ZnSnP2 (zinc tin diphosphide) in Cm by DFT (r2SCAN) → formation energy from the elements -0.26 eV atom⁻¹; vs expt.: ZnSnP2 (I-42d): formation enthalpy -86.6 kJ/mol
antipolar orthorhombic zirconium oxide by DFT (r2SCAN) → formation energy from the elements -3.74 eV atom⁻¹; vs expt.: ZrO2 (monoclinic, P21/c): formation enthalpy -258.5 kcal/mol, or -3.737 eV/atom (298 K)
Rb2CuTaSe4 in Fddd by r2SCAN+rVV10 → formation energy from the elements -1.11 eV atom⁻¹
MgAl2SnN4 in P-421c by DFT (r2SCAN) → formation energy from the elements -0.98 eV atom⁻¹
SbP5 in P2/m by r2SCAN+rVV10 → formation energy from the elements 0.08 eV atom⁻¹
Ru2Ir3Pt2B5 in P3m1 by r2SCAN+rVV10 → formation energy from the elements -0.21 eV atom⁻¹
KSm3Cu8Si6As2 in P4/mmm by DFT (r2SCAN) → formation energy from the elements -0.55 eV atom⁻¹
CaY2O4 in Pnma by DFT (r2SCAN) → formation energy from the elements -3.64 eV atom⁻¹
Sr4SiTeS in I212121 by r2SCAN+rVV10 → formation energy from the elements -1.40 eV atom⁻¹
KGa2Mo6N9 in P-6c2 by DFT (r2SCAN) → formation energy from the elements -0.51 eV atom⁻¹
La3Th2Ge3 in P63/mcm by DFT (r2SCAN) → formation energy from the elements -0.73 eV atom⁻¹
Bi4Cu8O4S7 in I-4m2 by r2SCAN+rVV10 → formation energy from the elements -0.64 eV atom⁻¹